Computed values

* gas-phase reaction SiCl2(OH)2 → SiCl(OH)2 + Cl: PBE0-D3(BJ) bond dissociation energy at 298 K (as an enthalpy) 468.5 kJ/mol, reaction entropy ΔS<sub>r</sub> (298 K, 1 bar) 146 J/(mol K)
* pristine (0001) facet of α-phase Al<sub>2</sub>O<sub>3</sub>, Cl atom (bonded to Ti, and to Al of the surface; Cl-Ti 2.47 Å, Cl-surface Al 2.27 Å) of intact adsorbed TiCl4, coverage 0.73 per nm²: r2SCAN+rVV10 (remark: partly dissociated, with a bond stretched by over 18%) vertical offset Δz from the highest non-H atom of the pre-adsorption surface 2.5 Å
* gas-phase dissociative electron attachment e⁻ + AuMe(N2) → Au(N2) + CH3⁻: ωB97M-V//ωB97X-D3(BJ) (remark: not checked against measurements; a ligand is only loosely held, with no true bond) 0 K thermochemical threshold energy 3.04 eV
* bare copper (111) substrate, band of the bend of CH bonded to two C (the 5th highest in wavenumber of 8 such; 2 modes per cell) at the reacting site after the step aniline → NHPh* + H* (aniline dissociates at a bond to H), 0.9 nm² cell: r2SCAN+rVV10 (remark: such values missed their lab check in r2SCAN+rVV10; the product may have lower forms) intensity-weighted average harmonic wavenumber 961 cm^-1, harmonic frequency with H replaced by D 780 cm^-1
* Sn_Bi defect in a free-standing BiOCl monolayer: r2SCAN+rVV10 (remark: not checked against measurements) formation energy when neutral (from α-Sn and solid Bi) 0.73 eV
* beta-Si<sub>3</sub>N<sub>4</sub>, complex of a N vacancy and a C-on-N substitution, charge +1, spin 1/2, on the N site with 3 Si at a mean 1.74 Å and the N site with 3 Si at a mean 1.74 Å, about C1 symmetry, nucleus: Si with 3 N at 1.73 to 1.75 Å and 1 C at 1.85 Å, 1.85 Å from the atom with the most spin: HSE (remark: this charge is never the stable one) atomic spin population (Voronoi partitioning) 0.013 electrons, site-projected net spin of s character (PAW sphere) -0.004 electrons, N<sub>p</sub>↑ − N<sub>p</sub>↓ in the atom's PAW sphere -0.006 electrons, atomic d spin population ρ<sub>d</sub> (PAW sphere) 0.008 electrons
* conversion of adsorbed NH<sub>3</sub> and adsorbed chlorine into adsorbed NH<sub>2</sub> and adsorbed HCl on Al/Ir-terminated IrAl(110): harmonic transition-state theory on RPBE//rev-vdW-DF2 log10 of the reverse rate constant in s⁻¹ at 300 °C, per site at unit coverages 7.8
* gaseous B(vinyl)Cl2, name: dichloro(vinyl)borane: PBE0-D3(BJ)//ωB97X-D3(BJ) (remark: not checked against measurements) vertical ionization energy 10.61 eV, adiabatic IP 9.99 eV, VEA 0.49 eV, adiabatic electron affinity (EA_a) 0.81 eV, vertical detachment energy (VDE) of the anion 1.00 eV
* MoO<sub>2</sub>(NH<sub>2</sub>)Cl<sub>2</sub>* → MoO<sub>2</sub>(NH)Cl<sub>2</sub>* + H* on the Mo/N-terminated β-Mo<sub>2</sub>N(001) surface: harmonic transition-state theory on r2SCAN+rVV10//rev-vdW-DF2 (remark: the same calculation in rev-vdW-DF2 missed its lab check on barriers) decadic logarithm of the forward rate coefficient in s⁻¹ at 200 °C -3.6, decadic logarithm of the forward rate coefficient in s⁻¹ at 300 °C -0.6, decadic logarithm of the forward rate coefficient in s⁻¹ at 400 °C 1.5, log10 of the reverse rate constant in s⁻¹ at 300 °C, per site at unit coverages 2.2
* amorphous In-Ga-Zn oxide (In:Ga:Zn = 1:1:4), O atom (neighbours Zn at 1.97 Å (which has 3 O), Ga at 1.97 Å (5 O), Zn at 2.03 Å (4 O), In at 2.19 Å (6 O); 2.66 Å from the defect) at an O vacancy holding one H (charge -1; as H on metal; the missing O was bonded to 1 Ga and 2 Zn; nearest metals Zn at 1.6 Å, Zn at 1.7 Å, Zn at 2.1 Å, Zn at 2.2 Å and Zn at 3.3 Å): LAK on r2SCAN geometries (remark: such values missed their lab check; a learned potential made the glass; it may ionize in a larger cell; metals trap two of the electrons, and in HSE06 such forms are almost never as stable as charge +1; includes a lasting rearrangement of the glass) nuclear quadrupole coupling constant C_Q of ¹⁷O -2.39 MHz, η (EFG) 0.43
* Pt(111) slab with a CH<sub>3</sub> adsorbate layer, 1.29 nm² cell: rev-vdW-DF2 work function at a coverage of 0.8 per nm² 5.71 eV, average QTAIM (Bader) charge per adsorbate at 0.8 nm⁻² 0.01 e, work function at a coverage of 3.1 per nm² 5.20 eV, average QTAIM (Bader) charge per adsorbate at 3.1 nm⁻² -0.02 e, work function at a coverage of 4.7 per nm² 4.99 eV, average QTAIM (Bader) charge per adsorbate at 4.7 nm⁻² -0.03 e
* gaseous CoCl(tmeda), name: chloro(tetramethylethylenediamine)cobalt: ωB97M-V//ωB97X-D3(BJ) (remark: an electronic state is unsure) Co 3d contribution to the orbital from which the electron is removed in vertical ionisation 93 %, rms radius of the orbital vacated by ionization without geometry relaxation 0.9 Å
* Ir<sub>3</sub>Ta (Pm-3m, #221), antiphase domain boundary on (001), with a shift of 1/2[110]: r²SCAN (remark: rough) excess volume per unit fault area, ΔV/A 0.01 Å
* alpha-cristobalite SiO<sub>2</sub> (101) surface carrying 4.9 × 10¹⁴ single silanols/cm², band of the symmetric N-C stretch of CH3 bonded to N (mixed with the rock of CH3 bonded to N; one mode per cell) at the reacting site after the step O-H* + SiMe2(NMe2)2 → O-SiMe2(NMe2)* + HNMe2, 1.6 nm² cell: rev-vdW-DF2 (remark: such values missed their lab check in r2SCAN+rVV10; the product may have lower forms) harmonic frequency 922 cm^-1
* Ni5Al3 (Cmmm), r2SCAN structure, axes c < a < b: PBEsol + Boltzmann transport with a constant mean free path (remark: the same calculation in r2SCAN missed its lab check) initial slope dρ_H/dB of the ordinary Hall resistivity for B ∥ a at 295 K (negative if electron-like) -2.80 ×10⁻¹⁰ m³/C, ordinary low-field Hall coefficient R<sub>H</sub> for B ∥ b at 295 K (negative for electrons) -3.55 ×10⁻¹⁰ m³/C, normal Hall coefficient at 295 K in a weak magnetic field parallel to c (negative for n-type conduction) -2.10 ×10⁻¹⁰ m³/C, 295 K ordinary Hall coeff. (low field, avg. over directions, − for electrons, + for holes) -2.82 ×10⁻¹⁰ m³/C
* gaseous TiCpCl3, name: trichloro(cyclopentadienyl)titanium: ωB97M-V//ωB97X-D3(BJ) (remark: not checked against measurements) vertical ionization energy 9.76 eV, adiabatic IP 9.33 eV, VEA 1.86 eV, adiabatic electron affinity (EA_a) 2.41 eV, vertical detachment energy (VDE) of the anion 2.73 eV
* Hf(OMe)4 adsorbed on hydroxylated monoclinic HfO2(-111), with 2.3 terminal OH and 2.3 bridging OH per nm², coverage 0.76 per nm², intact: r2SCAN+rVV10 (remark: a bond of the surface opens) Bader charge on the adsorbate (net, positive for electron loss) 0.01 e, vacuum-level change caused by the adsorbate -0.65 eV
* 4H-SiC (P63mc) with As on 1.56% of the C sites (7.6×10²⁰ cm⁻³), periodic array of neutral dopants, site beside 4 Si (hexagonal), at the undoped r2SCAN lattice, site symmetry 3m, no spin-orbit coupling: TASK on r2SCAN geometries (remark: not checked against measurements; another form is close in energy, and other methods may prefer it) Fermi energy referenced to the CBM (RBA, dopant-free host, same electron density) 0.336 eV, Fermi-level DOS of the undoped crystal in the rigid-band approximation (RBA) at the same electron density n 5.2e+21 per eV per cm³
* α-AlF<sub>3</sub> (R-3c, #167), Mo at an interstitial site: HSE (remark: a lower state may be missing; the carriers may be the host's own; a charge may not be stable; this method missed its lab check) maximum stable charge state 4 e
* adsorbate-free Ag(111) surface, ordered monolayer of the carboxylic acid C9H18O2 (R-COOH → RCOO* + ½ H2, R = octyl), 4.63 molecules per nm², 1 per cell: r2SCAN+rVV10 on rev-vdW-DF2 geometries (remark: this kind of calculation missed its lab check; such changes were mostly too negative) coating-induced work function change -0.41 eV
* non-crystalline In–Ga–Zn oxide with [In]:[Ga]:[Zn] = 4:2:3, O atom (bonded to 3 In and 1 Zn; 3.77 Å from the defect) at interstitial H (charge -1; as a hydroxyl; nearest metals Zn at 2.7 Å, Ga at 2.7 Å, Zn at 2.7 Å, In at 2.8 Å and In at 3.0 Å): LAK on r2SCAN geometries (remark: such values missed their lab check; a learned potential made the glass; metals trap two of the electrons, and in HSE06 such forms are almost never as stable as charge +1; includes a lasting rearrangement of the glass) nuclear quadrupole coupling constant C_Q of ¹⁷O 2.01 MHz
* diamond (C), C self-interstitial, charge -1, spin 1/2, about C2v symmetry, nucleus: C with 3 C at 1.30 to 1.41 Å, part of the defect and with the most spin: DD-PBE0 on HSE06 geometries ¹³C isotropic hyperfine parameter a<sub>iso</sub> 74.7 MHz, b(¹³C) (where A∥ = a + 2b) 77.2 MHz, atomic spin population (Voronoi partitioning) 0.646 electrons
* MoP (P-6m2, #187), unsupported 0.8-nm-thick nanosheet with (0001) faces, made, 5 atomic layers, both faces Mo-terminated: r²SCAN (remark: magnetic here, unlike the bulk, perhaps spuriously) geometry-optimised interlayer separation (layers 1 and 2 from the top) 1.420 Å, geometry-optimised interlayer separation (layers 2 and 3 from the top) 1.659 Å, geometry-optimised interlayer separation (layers 3 and 4 from the top) 1.659 Å
* potassium–palladium neutral-atom pair in isolation, lowest electronic state found, classical scattering by the repulsive part of the potential, by centre-of-mass energy: scalar-relativistic PBE0 (remark: not checked against measurements) σ<sub>MT</sub>(E = 100 eV) 3.89 Å², σ<sub>MT</sub>(E = 300 eV) 2.42 Å², σ<sub>MT</sub>(E = 1000 eV) 1.33 Å², σ<sub>MT</sub>(E = 3000 eV) 0.656 Å²